Crystal & Space group & Case & Functional & Remark & Surface energy [J/m²] \\
\hline
monoclinic Au5In(110) surface & P2/m, No. 10 & thickness t = 11.4 Å & DFT-LDA & doubtful: it includes the strain energy of another functional's geometry & 0.97 \\